Li2FeTe2 (space group P-4m2) (spins alternating (001) planes) was studied in DFT (r2SCAN) (remark: doubtful: it includes the strain energy of another functional's geometry), where its E − EFM (reference started ferromagnetic) equals -3.59 meV per Fe atom.

Within DFT-LDA, gamma′-Fe4C (space group Pm-3m) (no spin) (remark: doubtful: it includes the strain energy of another functional's geometry) is found to have an E − EFM (reference started ferromagnetic) of 88.92 meV per Fe atom.

Within PBEsol+U, Pb2FeNbO6 (space group #25) (collinear AFM, moments changing sign from one (010) plane to the next) (remark: doubtful: it includes the strain energy of another functional's geometry) is found to have an E − EFM (reference started ferromagnetic) of -73.90 meV per Fe atom.

CaFeSi2O6 (space group #15) (spin-restricted) was studied in DFT (PBE) (remark: doubtful: it includes the strain energy of another functional's geometry), where its E − EFM (reference started ferromagnetic) equals 1337 meV per Fe atom.